Compound & Theory & Remark & Energy of the highest occupied state relative to the bulk valence-band top [eV] & Lowest unoccupied level measured from the bulk CBM [eV] \\
\hline
Σ = 3 (55$\bar{1}$)/(117) asymmetrical tilt boundary about [1$\bar{1}$0] in silicon with the diamond cubic structure & DFT-PBEsol & from thin grains and few k-points, so it can be tenths of an eV off; may depend on the cell's size & 0.08 & -0.09 \\